DFT results

Mn$_{2}$PdZn (P4/mmm, tetragonal), -1.2% biaxial strain parallel to (001) by GGA-PBEsol (remark: not the ground state) -> density of states within about 0.2 eV of the Fermi level 0.629 states/eV per atom, mean Fermi velocity 4.118 10⁵ m/s, spin polarisation near the Fermi level -41.40 %, largest spin moment on one atom 3.651 μB
Mo$_{2}$Re$_{2}$ZnAl (Cm, monoclinic), biaxially strained by +3.6% in the (100) plane, cell otherwise fixed by revPBE -> density of states within about 0.2 eV of the Fermi level 0.580 states/eV per atom
In2TeP (Imma) by DFT-LDA -> density of states within about 0.2 eV of the Fermi level 0.200 states/eV per atom
VAl (P-6m2, hexagonal), +4.5% biaxial strain parallel to (0001) by r²SCAN -> density of states within about 0.2 eV of the Fermi level 0.622 states/eV per atom, mean Fermi velocity 3.898 10⁵ m/s
NbW$_{2}$S$_{6}$, 2D form, +2.4% uniaxial strain along the shortest lattice vector, other dimensions fixed by GGA-PBEsol -> density of states within about 0.2 eV of the Fermi level 0.304 states/eV per atom
IrNi$_{3}$Si$_{4}$ (Pm, monoclinic) by MS2 -> density of states within about 0.2 eV of the Fermi level 0.261 states/eV per atom
In$_{3}$Ga$_{2}$Sb$_{5}$ (R3m, rhombohedral) by DFT-LDA -> density of states within about 0.2 eV of the Fermi level 0.033 states/eV per atom
B2 MnNi by r²SCAN -> density of states within about 0.2 eV of the Fermi level 0.495 states/eV per atom, mean Fermi velocity 4.804 10⁵ m/s, spin polarisation near the Fermi level -38.50 %, largest spin moment on one atom 3.835 μB
VNbCN (R3m, rhombohedral) by GGA-PBE -> density of states within about 0.2 eV of the Fermi level 0.441 states/eV per atom, mean Fermi velocity 4.476 10⁵ m/s
Pd3NiGe2Si2 (Pm), +2% biaxial strain in the (001) plane by GGA-PBE -> density of states within about 0.2 eV of the Fermi level 0.250 states/eV per atom, energy relative to the unstrained cell 6.951 meV/atom, mean in-plane stress, positive in tension 3.440 GPa
NbMoSe$_{4}$, 2D form by r²SCAN -> density of states within about 0.2 eV of the Fermi level 0.584 states/eV per atom
Ir$_{2}$NiCu (I4/mmm, tetragonal) by GGA-PBE -> density of states within about 0.2 eV of the Fermi level 1.474 states/eV per atom, mean Fermi velocity 2.706 10⁵ m/s, Drude plasma energy (mean over directions) 5.277 eV, Drude plasma energy (in the basal plane) 5.601 eV, Drude plasma energy (along c) 4.561 eV, resistivity times mean free path, ρλ (mean over directions) 5.937 10⁻¹⁶ Ω m²
Ca2LaTaN4 (I-4m2) by r²SCAN (remark: doubtful) -> density of states within about 0.2 eV of the Fermi level 0.019 states/eV per atom
CaF2-type CoSi$_{2}$, at 6 GPa by r²SCAN -> density of states within about 0.2 eV of the Fermi level 0.310 states/eV per atom, mean Fermi velocity 8.081 10⁵ m/s, melting point 1983 K [observed: CoSi2 (CaF2 type, Fm-3m) at ambient pressure: melting point 1326 °C, or 1599 K]
MnCuAl$_{2}$ (P4/mmm, tetragonal) by DFT-LDA -> density of states within about 0.2 eV of the Fermi level 0.422 states/eV per atom, mean Fermi velocity 4.348 10⁵ m/s, spin polarisation near the Fermi level -11.29 %, largest spin moment on one atom 2.219 μB
δ-TiN by GGA-PBEsol -> density of states within about 0.2 eV of the Fermi level 0.402 states/eV per atom, mean Fermi velocity 7.314 10⁵ m/s, shear modulus (Hill average) 201.0 GPa, Young's modulus (Hill average) 493.1 GPa, elastic constant C11 641.8 GPa, elastic constant C12 130.5 GPa [observed: shear modulus 176.2 GPa, Young's modulus 350 GPa, C11 631 GPa (cubic), C12 165 GPa (cubic)]